DFT results

[r²SCAN] Y6CoBr10 (P-1), (001) surface, 8.4 Å film: largest spin moment on one atom = 0.320 μB
[sX-LDA] K₂MnI₅ (No. 107), neutral V_K center, 32-atom simulation cell: calculated widest gap near the Fermi level = 2.966 eV, net spin moment of the cell = 15 μB, largest spin moment on one atom = 4.582 μB